When Ga2Ge (I4/mcm, no. 140) is calculated with DFT (PBE) (remark: doubtful: it includes the strain energy of another functional's geometry), the formation energy from the elements is 0.13 eV/atom.